Calculated properties

| compound | symmetry | system | method | remark | result |
|---|---|---|---|---|---|
| α-Zn2V2O7 | C2/c | Mn on V's site | r2SCAN, against HSE06's band edges | - | EC − ED 2.82 eV; acceptor level position above Ev 2.92 eV; ionisation energy of the defect's deepest level with respect to the closer band edge 1.22 eV |
| Cu3Ga3Te4Se2 | C2 | Mg on Cu's site | a hydrogen-like model (on r2SCAN+rVV10's band mass) | a hydrogen-like estimate | EC − ED 0.01 eV; ionisation energy of the defect's deepest level with respect to the closer band edge 0.01 eV |
| polar orthorhombic zirconia | - | Fe_Zr defect | r2SCAN, against HSE06's band edges | - | EC − ED 4.23 eV; acceptor level position above Ev 1.40 eV; ionisation energy of the defect's deepest level with respect to the closer band edge 1.92 eV |
| Ag2AlBS4 | I-4 | interstitial H | r2SCAN, against HSE06's band edges | - | EC − ED 1.74 eV; ionisation energy of the defect's deepest level with respect to the closer band edge 1.49 eV; acceptor level position above Ev 1.49 eV; formation energy of interstitial H⁺ with the Fermi level at the valence band maximum 0.40 eV |
| Zn₂Ga₂O₅ | No. 160 | Cuᵢ defect | a hydrogen-like model (on r2SCAN's band mass) | a hydrogen-like estimate | EC − ED 0.02 eV |
| La₃Sc₅O₁₂ | No. 230 | Cu_Sc defect | r2SCAN, against HSE06's band edges | - | EC − ED 3.91 eV; acceptor level position above Ev 2.05 eV; ionisation energy of the defect's deepest level with respect to the closer band edge 2.05 eV |
| Ba₅Ge₂N₆ | No. 15 | Rh_Ge defect | r2SCAN, against HSE06's band edges | - | EC − ED 0.83 eV; acceptor level position above Ev 1.65 eV; ionisation energy of the defect's deepest level with respect to the closer band edge 0.91 eV |
| In₅SnSb₃Te | No. 1 | Fᵢ defect | r2SCAN+rVV10, against HSE06's band edges | - | EC − ED 0.11 eV; acceptor level position above Ev 0.20 eV; ionisation energy of the defect's deepest level with respect to the closer band edge 0.11 eV |
| ordered Sn₀.₂₅Ge₀.₇₅O₂ | No. 71 | Rh_Sn defect | r2SCAN, against HSE06's band edges | - | EC − ED 2.06 eV; acceptor level position above Ev 2.46 eV; ionisation energy of the defect's deepest level with respect to the closer band edge 1.22 eV |
| Ag₂CdGeS₄ | No. 33 | In_Ge defect | r2SCAN, against HSE06's band edges | - | EC − ED 1.78 eV; acceptor level position above Ev 0.22 eV; ionisation energy of the defect's deepest level with respect to the closer band edge 0.22 eV |
| Cd₂Ge₂AsP₃ | No. 5 | Clᵢ defect | r2SCAN, against HSE06's band edges | - | EC − ED 0.17 eV; acceptor level position above Ev 1.25 eV; ionisation energy of the defect's deepest level with respect to the closer band edge 0.17 eV |
| BiIn₃S₄ | No. 9 | Fᵢ defect | a hydrogen-like model (on r2SCAN+rVV10's band mass) | a hydrogen-like estimate | EC − ED 0.01 eV; ionisation energy of the defect's deepest level with respect to the closer band edge 0.01 eV |